* C16H28N2S2Zn (C2): rev-vdW-DF2 (remark: doubtful: it includes the strain energy of another functional's geometry) ΔE_f -0.12 eV/atom
* LaAuZn2Si (Imm2): vdW-DF3-opt1 (remark: doubtful: it includes the strain energy of another functional's geometry) ΔE_f -0.56 eV/atom
* Ga8As3Sb5 (R3m): MACE-MPA-0 (machine-learned potential) ΔE_f -0.20 eV/atom
* Pd2Cu3In2 (C2/m): DFT-HSE06 ΔE_f -0.35 eV/atom
* B6P2AsSb3 (P3m1): DFT-r2SCAN ΔE_f 0.14 eV/atom
* Ag2Zn5Al (Pbam): DFT-PBEsol ΔE_f 0.00 eV/atom
* Li2CdSiS4 (I-42m): PET-MAD-S 1.6 (machine-learned potential) ΔE_f -1.16 eV/atom
* Sc4SnTe4 (C2/m): DFT-r2SCAN ΔE_f -1.28 eV/atom
* Ru4IrCoSi2 (P-4m2): DFT (LDA) (remark: doubtful: it includes the strain energy of another functional's geometry) ΔE_f -0.02 eV/atom
* Hf3Rh (Cmcm): DFT-HSE06 ΔE_f -0.42 eV/atom
* MgAsF5 (Immm): AM05 ΔE_f -2.61 eV/atom
* Cu2ScInS4 (P2221): DFT-HSE06 ΔE_f -0.98 eV/atom
* C6HI2N3O6 (C2): SevenNet-0+D3(BJ) (machine-learned potential) ΔE_f -0.08 eV/atom
* ZrTaCoSi2 (I-4m2): DFT-PBEsol ΔE_f -0.49 eV/atom
* Zn3SnSeTe3 (R3m): DFT-PBEsol ΔE_f -0.25 eV/atom
* AgFe2SbTe4 (Ama2): DFT-PBEsol (remark: not the ground state) ΔE_f 0.22 eV/atom
* Ag5Cu3 (P2/m): DFT (LDA) (remark: doubtful: it includes the strain energy of another functional's geometry) ΔE_f 0.09 eV/atom
* ZrP12 (Fm-3m): DFT-r2SCAN ΔE_f 0.80 eV/atom
* Ti2Zn3Al3 (Pmmm): DFT-HSE06 (remark: doubtful: it includes the strain energy of another functional's geometry) ΔE_f -0.38 eV/atom
* Li3Mg (I4/mmm): DFT-r2SCAN ΔE_f -0.03 eV/atom
* Mn4GaSn3 (R3): SevenNet-l3i5 (machine-learned potential) ΔE_f 0.15 eV/atom
* C18H14O2S2 (P-1): r²SCAN+D3(BJ) ΔE_f -0.09 eV/atom
* Hf3ZrS4Se4 (P-3m1): HSE06+D3(BJ) (remark: doubtful: it includes the strain energy of another functional's geometry) ΔE_f -1.69 eV/atom
* K2Sc2O2TeS (Pmm2): DFT-PBEsol ΔE_f -1.88 eV/atom